With HSEsol, we obtain for NiIn [#191] (fixed CuIn cell) a mean density of states in a window of roughly ±0.2 eV centred on EF of 0.356 states/eV per atom, a spin polarization near the Fermi level of 12.65 % and a largest local magnetic moment (spin contribution) of 0.080 Bohr magnetons. Calculations on Ta₃VW₄ [#123] with DFT-PBEsol yield a mean density of states in a window of roughly ±0.2 eV centred on EF of 0.727 states/eV per atom, a Hill shear modulus of 75.22 GPa, a Young's modulus (Voigt–Reuss–Hill average) of 206.0 GPa, an elastic stiffness c11 of 387.4 GPa, an elastic stiffness c12 of 191.7 GPa and an elastic stiffness c13 of 202.0 GPa.